[PBE+D3(BJ)] InGaS₂, isolated sheet, 2L, parallel, top-layer S over bottom-layer Ga: lattice constant a = 3.730 Å, mean distance to the nearest neighbour = 2.445 Å, height between the outermost atoms = 12.87 Å, spacing of the two layers' centres = 7.931 Å